First-principles data

Compound & Case & Theory & Remark & Result \\
\hline
the aqueous cleavage of the Ti-O bond of Ti(OSiH3)2(OH)-OSiH3 (a cluster model of a silicate of Ti) by H2O2 (keeping its O-O bond) & 3 further explicit waters, etchant at 1 mol/L, a path on which the metal first binds the new group & ωB97M-V/C-PCM//B3LYP-D4 & this method missed its lab check; includes the metal's uptake of water; the metal may hold too few waters; forms with a further bridge, which can be much lower, were left out & G$_{rel}$ of the reactant complex (RC) at 25 °C, with the infinitely separated reactants set to zero 15.2 kJ/mol; Gibbs free energy change at 25 °C from the separated reactants to transition state 1 (Ti-O bond-forming step) 28.7 kJ/mol; Gibbs free energy at 25 °C of intermediate Int1 (after the metal binds a new ligand other than water, before bond cleavage) referenced to the infinitely separated reactants 27.9 kJ/mol; G$_{rel}$ of the 2nd TS (3 H transfers, T = 25 °C, zero at isolated reactants) 47.6 kJ/mol; ΔG(IM2) relative to isolated reactants (bond unbroken, new metal-bound group other than H₂O, T = 25 °C) 0.5 kJ/mol; ΔG(TS3, 2 H transfers) vs. separated reactants at 25 °C 20.8 kJ/mol \\
Mo-O bond-breaking step in wet etching of MoO$_{3}$ (modeled by the MoO$_{2}$(OH)-OMoO$_{2}$OH cluster) by liquid water & 2 further explicit waters, in pure water, hydrolysis & r2SCAN-D4/SMD//B3LYP-D4 & this method missed its lab check; includes the metal's uptake of water; the metal may hold too few waters; forms with a further bridge, which can be much lower, were left out & G$_{rel}$ of the reactant complex (RC) at 25 °C, with the infinitely separated reactants set to zero -14.7 kJ/mol; free energy barrier to Mo–O bond breaking measured from the isolated reactants at 25 °C 19.2 kJ/mol; Gibbs free energy of the product complex relative to the separated reactants at 25 °C 0.5 kJ/mol \\
the aqueous cleavage of the Ge-Si bond of GeH3-SiH3 (a cluster model of SiGe) by HF with H3O⁺ & 3 further explicit waters, etchant at 1 mol/L, its parts already together, direct path with no adduct & ωB97M-V/C-PCM//B3LYP-D4 & this method missed its lab check & G$_{rel}$ of the reactant complex (RC) at 25 °C, with the infinitely separated reactants set to zero 47.6 kJ/mol; transition-state free energy at 25 °C for germanium–fluorine bond formation, germanium–silicon bond cleavage and 3 hydrogen transfers, referenced to infinitely separated reactants 208.7 kJ/mol; Gibbs free energy of the product complex relative to the separated reactants at 25 °C 11.1 kJ/mol \\
scission of the Si–O bond in the borosilicate glass model cluster Si(OH)$_{3}$-OB(OH)$_{2}$ by aqueous H$_{2}$PO$_{4}$⁻ & 3 further explicit waters, etchant at 1 mol/L, associative path & LC-ωPBE-D3(BJ)/SMD//B3LYP-D4 & this method missed its lab check & G$_{rel}$ of the reactant complex (RC) at 25 °C, with the infinitely separated reactants set to zero 1.7 kJ/mol; Gibbs free energy change at 25 °C from the separated reactants to transition state 1 (Si-O bond-forming step) 25.1 kJ/mol; Gibbs free energy of the intermediate (adduct) relative to the separated reactants at 25 °C 19.8 kJ/mol; G$_{rel}$ of transition state 2 (H transfer and Si–O bond rupture, 25 °C, zero at the isolated reactants) 49.4 kJ/mol; Gibbs free energy of the product complex relative to the separated reactants at 25 °C 4.6 kJ/mol \\
O–O-preserving pathway for Ti–N cleavage by H$_{2}$O$_{2}$(aq) in a Ti(OH)$_{3}$-NH$_{2}$ cluster representing the oxidized surface of titanium nitride & 3 further explicit waters, etchant at 1 mol/L, a path on which the metal first binds the new group & PBE0-D3(BJ)/SMD//B3LYP-D4 & this method missed its lab check; includes the metal's uptake of water; the metal may hold too few waters & G$_{rel}$ of the reactant complex (RC) at 25 °C, with the infinitely separated reactants set to zero -1.4 kJ/mol; Gibbs free energy at 25 °C of intermediate Int1 (after the metal binds a new ligand other than water, before bond cleavage) referenced to the infinitely separated reactants -1.0 kJ/mol; G$_{rel}$ of the 2nd TS (2 H transfers, T = 25 °C, zero at isolated reactants) 19.0 kJ/mol; Gibbs free energy of the fourth transition state (Ti-N bond cleavage) relative to the separated reactants at 25 °C -8.8 kJ/mol \\
the aqueous cleavage of the Ge-Si bond of Ge(SiH3)(OH)2-SiH3 (a cluster model of SiGe) by water & 1 further explicit water, in pure water, direct path with no adduct & r2SCAN-D4/SMD//B3LYP-D4 & this method missed its lab check & G$_{rel}$ of the reactant complex (RC) at 25 °C, with the infinitely separated reactants set to zero 9.6 kJ/mol; free-energy barrier from the separated reactants for Ge–O bond formation and Ge–Si bond cleavage with hydrogen transfer at 25 °C 158.7 kJ/mol; Gibbs free energy of the product complex relative to the separated reactants at 25 °C -9.7 kJ/mol \\
aqueous Ti(OH)$_{2}$F-OTi(OH)$_{3}$ + HF + H$_{3}$O⁺ reaction (Ti–O cleavage, TiO$_{2}$ cluster model) & 3 further explicit waters, etchant at 1 mol/L, its parts already together, a path on which the metal first binds the new group & LC-ωPBE-D3(BJ)/SMD//B3LYP-D4 & this method missed its lab check; includes the metal's uptake of water; the metal may hold too few waters; forms with a further bridge, which can be much lower, were left out & G$_{rel}$ of the reactant complex (RC) at 25 °C, with the infinitely separated reactants set to zero -41.1 kJ/mol; first transition-state free energy with respect to infinitely separated reactants (titanium–fluorine bond formation and hydrogen transfer, 25 °C) -9.9 kJ/mol; ΔG of the intermediate vs. separated reactants (bond intact, new ligand other than H2O on the metal, 25 °C) -79.9 kJ/mol; Gibbs free energy change ΔG on going from the separated reactants to the second TS (Ti–O scission) at 25 °C -33.9 kJ/mol; Gibbs free energy of the product complex relative to the separated reactants at 25 °C -48.1 kJ/mol \\
oxidation of the Ge–Si bond in SiGe (modeled as a Ge(SiH$_{3}$)$_{3}$-SiH$_{3}$ cluster) by H$_{2}$O$_{2}$ together with F⁻ in aqueous solution & 3 further explicit waters, etchant at 1 mol/L, its parts already together, multistep oxidation & r2SCAN-D4/SMD//B3LYP-D4 & this method missed its lab check & G$_{rel}$ of the reactant complex (RC) at 25 °C, with the infinitely separated reactants set to zero 22.1 kJ/mol; Gibbs free energy change at 25 °C from the separated reactants to transition state 1 (Si-F bond-forming step) 55.1 kJ/mol; G(intermediate) − G(separated reactants) with the bond still intact at 25 °C 31.3 kJ/mol; Gibbs energy of the second transition state relative to the separated reactants (Ge-O forms, Si-O forms, Ge-Si breaks and O-O breaks, 25 °C) 58.0 kJ/mol; Gibbs free energy of the product complex relative to the separated reactants at 25 °C -359.8 kJ/mol \\
H$_{3}$O⁺-promoted hydrolysis of the Si–O bond in the Ga silicate model cluster SiF$_{3}$-OGa(OH)$_{2}$(H$_{2}$O) in water & 3 further explicit waters, etchant at 1 mol/L, associative path & ωB97M-V/SMD//B3LYP-D4 & this method missed its lab check; includes the metal's uptake of water; the metal may hold too few waters; forms with a further bridge, which can be much lower, were left out & G$_{rel}$ of the reactant complex (RC) at 25 °C, with the infinitely separated reactants set to zero -17.3 kJ/mol; Gibbs free energy change at 25 °C from the separated reactants to transition state 1 (Si-O bond-forming step) 12.4 kJ/mol; ΔG(INT1, adduct) at 25 °C relative to separated reactants 2.6 kJ/mol; relative Gibbs energy of the adduct INT2 (25 °C, separated reactants as zero) -12.4 kJ/mol; ΔG(TS3, 2 H transfers) vs. separated reactants at 25 °C 13.9 kJ/mol; relative free energy ΔG of the adduct INT3 at 25 °C with the separated reactants as reference -7.7 kJ/mol \\
aqueous hydrolysis of the Si–O bond in the Ga silicate model cluster SiF$_{3}$-OGa(OH)$_{2}$(H$_{2}$O) with the assistance of H$_{3}$PO$_{4}$ & 3 further explicit waters, etchant at 1 mol/L, associative path & ωB97M-V/C-PCM//B3LYP-D4 & this method missed its lab check; includes the metal's uptake of water; the metal may hold too few waters; forms with a further bridge, which can be much lower, were left out & G$_{rel}$ of the reactant complex (RC) at 25 °C, with the infinitely separated reactants set to zero -23.2 kJ/mol; Gibbs free energy change at 25 °C from the separated reactants to transition state 1 (Si-O bond-forming step) 15.0 kJ/mol; ΔG(INT1, adduct) at 25 °C relative to separated reactants 0.4 kJ/mol; G$_{rel}$ of the 2nd TS (2 H transfers, T = 25 °C, zero at isolated reactants) 11.8 kJ/mol; relative Gibbs energy of the adduct INT2 (25 °C, separated reactants as zero) -6.1 kJ/mol; Gibbs free energy of the product complex relative to the separated reactants at 25 °C -20.3 kJ/mol \\
the aqueous cleavage of the Si-H bond of SiH2(NH2)-H (a cluster model of hydrogen-rich nitride or polysilazane) by HF & 3 further explicit waters, etchant at 1 mol/L, associative path & ωB97M-V/C-PCM//B3LYP-D4 & this method missed its lab check & G$_{rel}$ of the reactant complex (RC) at 25 °C, with the infinitely separated reactants set to zero 16.9 kJ/mol; Gibbs free energy change at 25 °C from the separated reactants to transition state 1 (Si-F bond-forming step) 30.3 kJ/mol; ΔG(INT1, adduct) at 25 °C relative to separated reactants -48.3 kJ/mol; free energy of the second transition state (formation of the Si–O bond) relative to the isolated reactants at 25 °C 2.7 kJ/mol; relative Gibbs energy of the adduct INT2 (25 °C, separated reactants as zero) -2.1 kJ/mol; Gibbs energy of the third transition state relative to the separated reactants (Si-H breaks and 3 H transfers, 25 °C) 60.5 kJ/mol \\
aqueous oxidation of the Ge-Ge bond of Ge(OGeH3)(GeH3)2-GeH3 (a cluster model of germanium under its native oxide) by peracetic acid & 3 further explicit waters, etchant at 1 mol/L, multistep oxidation & ωB97M-V/C-PCM//B3LYP-D4 & this method missed its lab check & G$_{rel}$ of the reactant complex (RC) at 25 °C, with the infinitely separated reactants set to zero 35.4 kJ/mol; Gibbs free energy change at 25 °C from the separated reactants to transition state 1 (Ge-O bond-forming step) 99.4 kJ/mol; Gibbs free energy of the intermediate (adduct) relative to the separated reactants at 25 °C 26.9 kJ/mol; Gibbs free energy of the product complex relative to the separated reactants at 25 °C -338.8 kJ/mol \\
the aqueous cleavage of the Si-O bond of Si(OSiH3)2(SiH3)-OSiH3 (a cluster model of silicon's native oxide) by H3PO4 & 3 further explicit waters, etchant at 1 mol/L, associative path & ωB97M-V/SMD//B3LYP-D4 & this method missed its lab check & G$_{rel}$ of the reactant complex (RC) at 25 °C, with the infinitely separated reactants set to zero 34.9 kJ/mol; Gibbs free energy change at 25 °C from the separated reactants to transition state 1 (Si-O bond-forming step) 76.5 kJ/mol; Gibbs free energy of the intermediate (adduct) relative to the separated reactants at 25 °C 75.8 kJ/mol; Gibbs free energy of the product complex relative to the separated reactants at 25 °C 37.5 kJ/mol \\
the aqueous cleavage of the Si-O bond of Si(OSiH3)(OH)2-OSiH3 (a cluster model of SiO2) by HF2⁻ & 1 further explicit water, etchant at 1 mol/L, associative path & r2SCAN-D4/SMD//B3LYP-D4 & this method missed its lab check; with so few waters the separated reactants lie too high, so the etchant seems too reactive & G$_{rel}$ of the reactant complex (RC) at 25 °C, with the infinitely separated reactants set to zero 0.4 kJ/mol; Gibbs free energy change at 25 °C from the separated reactants to transition state 1 (Si-F bond-forming step) 38.2 kJ/mol; Gibbs free energy of the intermediate (adduct) relative to the separated reactants at 25 °C 21.0 kJ/mol; G$_{rel}$ of transition state 2 (H transfer and Si–O bond rupture, 25 °C, zero at the isolated reactants) 31.2 kJ/mol; Gibbs free energy of the product complex relative to the separated reactants at 25 °C 1.9 kJ/mol \\
the aqueous cleavage of the Sn-O bond of Sn(CH3)2(OH)-OSn(OH)2CH3 (a cluster model of a tin-oxo resist) by HF with H3O⁺ & 3 further explicit waters, etchant at 1 mol/L, its parts already together, a path on which the metal first binds the new group & r2SCAN-D4/SMD//B3LYP-D4 & this method missed its lab check; includes the metal's uptake of water; the metal may hold too few waters; forms with a further bridge, which can be much lower, were left out & G$_{rel}$ of the reactant complex (RC) at 25 °C, with the infinitely separated reactants set to zero -62.8 kJ/mol; first transition-state free energy with respect to infinitely separated reactants (tin–fluorine bond formation and hydrogen transfer, 25 °C) -45.6 kJ/mol; ΔG of the intermediate vs. separated reactants (bond intact, new ligand other than H2O on the metal, 25 °C) -76.7 kJ/mol; free energy of the second transition state with respect to the isolated reactants, Sn–O bond making and Sn–O bond breaking, 25 °C -40.0 kJ/mol; Gibbs free energy of the product complex relative to the separated reactants at 25 °C -64.4 kJ/mol \\
the aqueous cleavage of the Si-N bond of Si(NH2)2(OH)-NHSiH3 (a cluster model of silicon nitride) by F⁻ & 6 further explicit waters, etchant at 1 mol/L, associative path & ωB97M-V/C-PCM//B3LYP-D4 & this method missed its lab check & G$_{rel}$ of the reactant complex (RC) at 25 °C, with the infinitely separated reactants set to zero 23.8 kJ/mol; Gibbs free energy change at 25 °C from the separated reactants to transition state 1 (Si-F bond-forming step) 40.2 kJ/mol; ΔG(INT1, adduct) at 25 °C relative to separated reactants 29.5 kJ/mol; relative Gibbs energy of TS2 (hydrogen transfer, 25 °C, separated reactants as zero) 58.0 kJ/mol; relative Gibbs energy of the adduct INT2 (25 °C, separated reactants as zero) 61.4 kJ/mol; Gibbs free energy of the product complex relative to the separated reactants at 25 °C -7.7 kJ/mol \\
Sn–O bond cleavage in SnF$_{3}$-OSn(OH)$_{3}$ (a cluster model of SnO$_{2}$) by HCl in aqueous solution & 3 further explicit waters, etchant at 1 mol/L, its parts already together, a path on which the metal first binds the new group & ωB97M-V/SMD//B3LYP-D4 & this method missed its lab check; includes the metal's uptake of water; the metal may hold too few waters; forms with a further bridge, which can be much lower, were left out & G$_{rel}$ of the reactant complex (RC) at 25 °C, with the infinitely separated reactants set to zero -143.8 kJ/mol; Gibbs free energy change at 25 °C from the separated reactants to transition state 1 (Sn-Cl bond-forming step) -110.3 kJ/mol; ΔG of the intermediate vs. separated reactants (bond intact, new ligand other than H2O on the metal, 25 °C) -205.8 kJ/mol; Gibbs free energy change ΔG on going from the separated reactants to the second TS (Sn–O scission) at 25 °C -138.7 kJ/mol; Gibbs free energy of the product complex relative to the separated reactants at 25 °C -166.1 kJ/mol \\
aqueous F⁻ attack breaking the Si-O bond of Si(C$_{6}$H$_{5}$)(OH)$_{2}$-OSiH$_{3}$ (cluster model of a low-k dielectric film or a silane monolayer) & 3 further explicit waters, etchant at 1 mol/L, associative path & ωB97M-V/SMD//B3LYP-D4 & this method missed its lab check & G$_{rel}$ of the reactant complex (RC) at 25 °C, with the infinitely separated reactants set to zero 10.4 kJ/mol; Gibbs free energy change at 25 °C from the separated reactants to transition state 1 (Si-F bond-forming step) 29.9 kJ/mol; Gibbs free energy of the intermediate (adduct) relative to the separated reactants at 25 °C 28.7 kJ/mol; Gibbs free energy change ΔG on going from the separated reactants to the second TS (Si–O scission) at 25 °C 57.7 kJ/mol; Gibbs free energy of the product complex relative to the separated reactants at 25 °C 30.4 kJ/mol \\